First-principles data

| compound | symmetry | system | functional | remark | surface energy per unit area [J m-2] |
|---|---|---|---|---|---|
| Hf4CoAg | P4/mmm | (110) facet, 8.9 Å thick | DFT (PBEsol) | - | 1.98 |
| CsHgBrI2 | P21/m | (001) facet, 8.2 Å thick | MACE-MPA-0 (machine-learned potential) | - | 0.04 |
| Ga5PAs2Sb2 | I-4m2 | (100) facet, 4.1 Å thick | DFT (r2SCAN) | - | 0.51 |
| SrNiCu2 | R-3m | (10-10) facet, 7.1 Å thick | WC | - | 1.68 |
| ordered ScP0.5As0.5 | R-3m | (11-20) facet, 9.4 Å thick | DFT (r2SCAN) | - | 1.61 |
| ordered Hf0.5Zr2.5Ru2 | P4/mmm | (110) facet, 4.6 Å thick | optB88-vdW | doubtful: it includes the strain energy of another functional's geometry | 1.93 |
| Co3AuSn2 | P-3m1 | (10-10) surface, 3.7 Å film | DFT-LDA | doubtful: it includes the strain energy of another functional's geometry | 1.79 |
| Pt6Ga8Ge | R-3 | (0001) facet, 10.5 Å thick | r2SCAN+SOC | doubtful: it includes the strain energy of another functional's geometry | 1.19 |